Computed values

Within DFT (r2SCAN), orthorhombic BaGe (barium germanide) [Cmcm, No. 63] is found to have a highest phonon frequency of 187 cm-1, a mean phonon frequency of 100 cm-1, a Debye temperature of the mean phonon frequency of 192 K, a widest phonon gap of 33 cm-1, a zero point energy of 18.6 meV/atom and an isochoric specific heat at 298 K of 0.232 J/(g K).
monoclinic CaLaCrMoO6 [Pc, No. 7] was studied in r²SCAN+U, where its formation energy equals -2.90 eV per atom.
Within HSE06 with spin–orbit coupling, holes in MgMoTeO6 [P21212] is found to have a Seebeck coefficient at 600 K (doping 1e+18 per cm³) of 830 μV/K, a Seebeck coefficient at 600 K (doping 1e+19 per cm³) of 632 μV/K, a Seebeck coefficient at 600 K (doping 1e+20 per cm³) of 433 μV/K and a Seebeck coefficient at 600 K (doping 1e+21 per cm³) of 235 μV/K.
Ba3Mn2TaO9 [C2/m] was studied in r²SCAN+U and HSE06 (remark: has imaginary modes), where its electronic permittivity equals 7.22, its refractive index equals 2.69, its birefringence equals 0.873, its reflectance below the gap equals 0.209, its electronic polarisability equals 31.1 Å³ per formula unit and its highest polar longitudinal frequency equals 717 cm-1.
Within hybrid DFT (HSE06), tetragonal YBi2O4I [P4/mmm, No. 123] is found to have an electronic permittivity of 5.67, a refractive index of 2.38, a birefringence of 0.185, a reflectance below the gap of 0.167 and an electronic polarisability of 21.5 Å³ per formula unit.
Within HSE06 with spin–orbit coupling, electron carriers in rhombohedral Ba3WO6 (barium tungsten oxide) [R-3, No. 148] is found to have a highest power factor over relaxation time (300 K) of 11 ×10¹⁰ W/(m K² s), a highest power factor over relaxation time (600 K) of 18 ×10¹⁰ W/(m K² s) and a highest power factor over relaxation time (900 K) of 20 ×10¹⁰ W/(m K² s).
Within DFT (r2SCAN), orthorhombic Mn(N2H4)(SO4) [Pccn, No. 56] is found to have a rms displacement along one axis at 298 K (Mn) of 0.106 Å, a rms displacement along one axis at 298 K (N) of 0.123 Å, a rms displacement along one axis at 298 K (H) of 0.212 Å, a rms displacement along one axis at 298 K (S) of 0.092 Å and a rms displacement along one axis at 298 K (O) of 0.126 Å.
Within DFT (r2SCAN), monoclinic Na2ZnSiO4 [Pc, No. 7] (at 300 K) is found to have a frequency below which heat is carried in 100 nm grains (50%) of 66 cm-1 and a frequency below which heat is carried in 100 nm grains (90%) of 165 cm-1.